Calculated properties

* wz-AlN:Zn,Ti with 8.33% Zn and 8.33% Ti as percentages of all cation sites, (0001) epitaxial film, +2% biaxial strain, alloy modeled by one Al40Zn4Ti4N48 SQS: r2SCAN+rVV10 ECN of N 3.9, mean bond distance of N to its bonded neighbours 1.917 Å